DFT results

r2SCAN+rVV10 gives an isolated W adatom on the single-layer Al0.75W0.25/Al(111) surface alloy (remark: the added element's arrangement is assumed) a distance to the closest Al atom at the transition state for the easiest surface hop of 2.37 Å, a perpendicular height at the transition state for the most favourable hop, referenced to the clean surface's highest atom of 1.13 Å and an unsigned Hirshfeld spin moment of the adatom in the transition state for the easiest hop of 1.24 Bohr magnetons.